PBEsol ΔSCF on r2SCAN+rVV10 geometries predicts that a surface Mo atom (bonded to O and 10 Mo, and to Cl of the adsorbate; 1.1 Å below the adsorbate-free surface's top heavy atom; one of 2 alike) beside reacted SiHCl3 (split into Cl2HSi (on O) and Cl (on Mo)) on half-monolayer (2×1) phase of O in triply coordinated sites on Mo(110) (at a coverage of 0.89/nm²) (remark: its lab check passed, but had no case like this; other products may be lower) has a BE(Mo 3d5/2) relative to the Fermi edge with single-line experimental calibration of 228.06 eV and an EB(Mo 3d5/2) − EB(substrate Mo 3d5/2) of 0.16 eV.